{"compound": "AlGa4P4Sb", "space_group": "R3m", "method": "DFT-HSE06", "effective mass of electrons [m_0]": 0.19}
{"compound": "Ga3Al2AsSb4", "space_group": "Imm2", "method": "optB88-vdW", "remark": "doubtful: the gap is so narrow that the bands may be inverted", "effective mass of electrons [m_0]": 0.03}